r2SCAN meta-GGA gives a Ga atom (bonded to 4 O; 3.26 Å from the defect) at interstitial H (charge +1; as a hydroxyl; nearest metals In at 2.3 Å, Zn at 2.4 Å, Zn at 2.4 Å, Ga at 2.7 Å and In at 2.8 Å) in non-crystalline InGaZnO4 formed by cooling at 3 kelvin per picosecond (remark: not checked against measurements; a learned potential made the glass; includes a lasting rearrangement of the glass; without the cell's charged background, about 0.2 eV higher per unit of positive charge; with the core hole its sign may differ) a Ga 1s binding energy shift without final-state effects, relative to the Ga average in the defect-free film of 0.03 eV and an initial-state contribution to the Ga 1s binding energy shift, referenced to the same atom with no defect present of 0.06 eV.